According to MACE-MPA-0 (machine-learned potential), GaSbSeTe2 (Imm2) has a min. optical phonon freq. at Γ (imag. as negative) of -80.07 1/cm.